Nb3Ge2 (P4/mbm) / r²SCAN / computed energy band gap: 0.00 eV
ReMn2B (Cmcm) / Meep, on r2SCAN / image contrast of the mask's dense lines: 92.8 % / mask-induced best-focus difference between two pitches: 9.1 nm
CaTeO3 (Pnma), (101) surface / r²SCAN / γ_surf: 0.43 J m⁻²
Ba2MgMoO6 (Fm-3m) / r2SCAN+U / modulus of rigidity: 82 GPa / Young's modulus E: 204 GPa
FeNiB2 (Pmc21) / r²SCAN / heat of formation: -0.24 eV/atom
PbSn2S5 (Pnma) / r2SCAN+rVV10, without spin-orbit coupling / CBM effective mass: 0.58 m₀
Be2GeO4 (R-3) / HSE / computed energy band gap: 6.15 eV
MoCoGa (F-43m) / r²SCAN / theoretical density: 8.58 g/cc / energy above the lowest-energy combination of other phases: 86 meV per atom / cohesive energy of the solid: 4.48 eV/atom
Bi3As5O12 (P1) / r2SCAN+D4 / theoretical density: 6.42 g/cc / energy above the lowest-energy combination of other phases: 10 meV per atom
HfMo2O8 (R-3) / r2SCAN+rVV10 / theoretical density: 4.27 g/cc / energy above the lowest-energy combination of other phases: 68 meV per atom / cohesive energy of the solid: 6.28 eV/atom
chalcopyrite LiInTe2 (I-42d) / r²SCAN / magnetic moment: 0.00 μ_B/atom
ordered PbSn0.5Ge0.5Te2 (R3m), (01-18) facet / r²SCAN / γ_surf: 0.21 J m⁻²
TlIn3S3 (Pnnm), temperature: 300 / derived from AMSET without the carriers' screening of phonons (r2SCAN's bands fitted to HSE06's, with spin-orbit coupling), and from the phonons' Boltzmann equation (r2SCAN+rVV10) / p-type zT_max at 600 K with κ_lat extrapolated from 300 K: 0.34
CdZnTe2 (I-42d) / r2SCAN+rVV10 / volume: 31.2 Å^3/atom
Li2ThS3 (C2/m) / time-dependent LDA / main peak position of the TDDFT energy-loss function: 17.1 eV
CaAl2N2 (P63/mmc) / r²SCAN / theoretical density: 3.16 g/cc / energy above the lowest-energy combination of other phases: 170 meV per atom / cohesive energy of the solid: 4.91 eV/atom
CaCuNiO4 (Pnma) / r²SCAN / theoretical density: 5.43 g/cc / energy above the lowest-energy combination of other phases: 50 meV per atom / cohesive energy of the solid: 4.71 eV/atom / density of states at the Fermi level: 0.30 per eV per atom
NaF (Pm-3m) / r²SCAN / theoretical density: 3.20 g/cc / energy above the lowest-energy combination of other phases: 143 meV per atom / cohesive energy of the solid: 3.79 eV/atom [lab value: NaF (Fm-3m): cohesive energy = 181.8 kcal/mol, or 3.942 eV per atom (experimental atomization energy per formula unit); NaF (villiaumite, Fm-3m): density = 2.78 g/cm³]
CsTlZnSiTe4 (Fdd2) / HSE / magnetic moment: 0.00 μ_B/atom
Cs2Zn3Se4 (Ibam), temperature: 300 / r²SCAN / lattice thermal conductivity along the c axis at room temperature (BTE, r2SCAN): 0.81 W/m-K
Sn3Sb2Te2 (R-3m) / r²SCAN / computed energy band gap: 0.00 eV
Ca2Fe3Sb(PO4)6 (R3), (11-26) facet / r2SCAN+U (remark: perhaps lowered by a distortion) / γ_surf: 0.88 J m⁻²
ZnBeTe2 (P-4m2) / r2SCAN+rVV10 / theoretical density: 5.43 g/cc / energy above the lowest-energy combination of other phases: 18 meV per atom / cohesive energy of the solid: 3.12 eV/atom
PtSnS (Pbca), temperature: 300 / Boltzmann equation in PET-MAD, on a structure that the potential relaxed and DFT didn't / κC/(κP + κC) at room temperature (phonon BTE, ML potential): 0.51 % / four-phonon scattering fraction for heat-carrying phonons at room temperature (BTE, MLIP): 4.3 % / phonon MFP at 50% of cumulative κL at room temperature from the Boltzmann transport equation with an MLIP: 107.9 nm / BTE-calculated a-axis lattice thermal conductivity κL at room temperature using a machine learning potential (MLP): 15.13 W/m-K / lattice thermal conductivity along the b axis at room temperature from the Boltzmann transport equation with a machine-learning potential: 17.33 W/m-K / κL along c at room temperature (MLIP-BTE): 9.28 W/m-K